Simulation summary

Formula  Space group  Case  Functional  Surface formation energy [J m⁻²]
(001)-oriented ordered Mg0.4Hg0.2Zn0.4Se surface  I-4m2  top layer a half-occupied layer of Hg, then Se  r2SCAN+rVV10  0.34
(113)-oriented Al8 Mo3 surface  C2/m  top layer Mo, then MoAl8  r2SCAN  1.79
(130)-oriented Au1 Rb1 Se3 U1 surface  Cmcm  top layer Au, then Rb  r2SCAN+rVV10  0.47
(001)-oriented Bi2 Cl1 Ho1 O4 surface  P4/mmm  top layer a half-occupied layer of Cl, then Bi  r2SCAN  0.39
(101)-oriented Au2 In1 surface  I4/mmm  top layer a half-occupied layer of In, then Au  r2SCAN  0.60
(100)-oriented ordered TiGe0.25Si0.75 surface  P21/m  top layer 2 Ti, then GeSi  r2SCAN  1.80
(001)-oriented Ag6 Bi1 F12 surface  P-1  top layer Ag, then F and AgF  r2SCAN  0.29
(010)-oriented C4H3KN2O4 surface  C2/c  top layer O, then H  r2SCAN+rVV10  0.17
(110)-oriented Al7 F1 O16 Sr6 surface  I-42d  top layer O (out of AlO), then a half-occupied layer of Al2O4, Al, O, SrO2, Al (out of AlO) and Sr  r2SCAN  1.29
(100)-oriented Mo3 O14 P2 Sr1 surface  P21/m  top layer Sr, then O  r2SCAN+U  0.50
KBiP2S7  P21/c  (010) surface, ending in S over KS  r2SCAN+rVV10  0.31
MnPS3 (manganese thiophosphate)  C2/m  (11-2) surface, top layer S (out of PS), then S, Mn, P (out of PS) and S  r2SCAN+rVV10  0.39